Crystal  Space group  Theory  Result
tetragonal Fr<sub>5</sub>HF<sub>4</sub>  I4/m  PET-MAD-S 1.6 (machine-learned potential)  elastic constant C<sub>44</sub> 8.30 GPa; Hill-averaged Poisson ratio 0.316; polycrystalline longitudinal elastic wave velocity v<sub>l</sub> 2.324 km s⁻¹; transverse sound velocity v<sub>t</sub> of the polycrystalline aggregate 1.205 km s⁻¹; Debye temperature Θ<sub>D</sub> from the average sound velocity 128.9 K
tetragonal Pt<sub>5</sub>Ni<sub>4</sub>Cu  P4/mmm  EAM (force field)  elastic constant C<sub>44</sub> 86.63 GPa; Hill-averaged Poisson ratio 0.377; polycrystalline longitudinal elastic wave velocity v<sub>l</sub> 4.136 km s⁻¹; transverse sound velocity v<sub>t</sub> of the polycrystalline aggregate 1.838 km s⁻¹; Debye temperature Θ<sub>D</sub> from the average sound velocity 265.0 K
tetragonal Y<sub>2</sub>Sc<sub>4</sub>Sn<sub>3</sub>O<sub>2</sub>  I4/mmm  MACE-MPA-0 (machine-learned potential)  elastic constant C<sub>44</sub> 47.49 GPa; Hill-averaged Poisson ratio 0.246; polycrystalline longitudinal elastic wave velocity v<sub>l</sub> 5.329 km s⁻¹; transverse sound velocity v<sub>t</sub> of the polycrystalline aggregate 3.092 km s⁻¹; Debye temperature Θ<sub>D</sub> from the average sound velocity 367.6 K
rhombohedral MgCd<sub>6</sub>SeTe<sub>6</sub>  R3m  PET-OMat-S (machine-learned potential)  elastic constant C<sub>44</sub> 11.72 GPa; Hill-averaged Poisson ratio 0.333
rhombohedral Sr<sub>2</sub>PtNiO<sub>6</sub>  R-3  GGA-PBEsol  elastic constant C<sub>44</sub> 55.15 GPa; Hill-averaged Poisson ratio 0.360; polycrystalline longitudinal elastic wave velocity v<sub>l</sub> 5.571 km s⁻¹; transverse sound velocity v<sub>t</sub> of the polycrystalline aggregate 2.606 km s⁻¹; Debye temperature Θ<sub>D</sub> from the average sound velocity 386.4 K
trigonal InSiCN  P3m1  GGA-PBEsol  elastic constant C<sub>44</sub> 72.98 GPa; Hill-averaged Poisson ratio 0.259; polycrystalline longitudinal elastic wave velocity v<sub>l</sub> 7.377 km s⁻¹; transverse sound velocity v<sub>t</sub> of the polycrystalline aggregate 4.209 km s⁻¹; Debye temperature Θ<sub>D</sub> from the average sound velocity 599.3 K
Ti5Rh4Pt  P4/mmm  PET-OMat-S (machine-learned potential)  elastic constant C<sub>44</sub> 59.97 GPa; Hill-averaged Poisson ratio 0.370; polycrystalline longitudinal elastic wave velocity v<sub>l</sub> 5.231 km s⁻¹; transverse sound velocity v<sub>t</sub> of the polycrystalline aggregate 2.376 km s⁻¹; Debye temperature Θ<sub>D</sub> from the average sound velocity 322.5 K
rhombohedral In<sub>2</sub>Al<sub>2</sub>BAs<sub>5</sub>  R3m  MACE-MPA-0 (machine-learned potential)  elastic constant C<sub>44</sub> 20.61 GPa; Hill-averaged Poisson ratio 0.333; empirically estimated Vickers hardness 3.686 GPa; polycrystalline longitudinal elastic wave velocity v<sub>l</sub> 4.588 km s⁻¹; transverse sound velocity v<sub>t</sub> of the polycrystalline aggregate 2.296 km s⁻¹; Debye temperature Θ<sub>D</sub> from the average sound velocity 265.9 K
tetragonal Li<sub>2</sub>ZnCdAs<sub>2</sub>  P-4m2  r²SCAN  elastic constant C<sub>44</sub> 42.65 GPa; Hill-averaged Poisson ratio 0.217; polycrystalline longitudinal elastic wave velocity v<sub>l</sub> 4.653 km s⁻¹; transverse sound velocity v<sub>t</sub> of the polycrystalline aggregate 2.797 km s⁻¹; Debye temperature Θ<sub>D</sub> from the average sound velocity 345.9 K
hexagonal Sc<sub>3</sub>Ir<sub>2</sub>In<sub>3</sub>  P-62m  PET-OMAD-S (machine-learned potential)  elastic constant C<sub>44</sub> 62.52 GPa; Hill-averaged Poisson ratio 0.289; polycrystalline longitudinal elastic wave velocity v<sub>l</sub> 4.372 km s⁻¹; transverse sound velocity v<sub>t</sub> of the polycrystalline aggregate 2.383 km s⁻¹; Debye temperature Θ<sub>D</sub> from the average sound velocity 295.3 K
trigonal Sr<sub>2</sub>NiF<sub>6</sub>  P-3m1  PET-OMat-S (machine-learned potential)  elastic constant C<sub>44</sub> 30.41 GPa; highest Γ-point phonon frequency of the simulation cell 463.9 cm-1; Hill-averaged Poisson ratio 0.320; polycrystalline longitudinal elastic wave velocity v<sub>l</sub> 4.988 km s⁻¹; transverse sound velocity v<sub>t</sub> of the polycrystalline aggregate 2.569 km s⁻¹; Debye temperature Θ<sub>D</sub> from the average sound velocity 362.8 K
trigonal LaAuAs  P3m1  PET-OMAD-S (machine-learned potential)  elastic constant C<sub>44</sub> 41.73 GPa; Hill-averaged Poisson ratio 0.337; polycrystalline longitudinal elastic wave velocity v<sub>l</sub> 3.604 km s⁻¹; transverse sound velocity v<sub>t</sub> of the polycrystalline aggregate 1.786 km s⁻¹; Debye temperature Θ<sub>D</sub> from the average sound velocity 208.9 K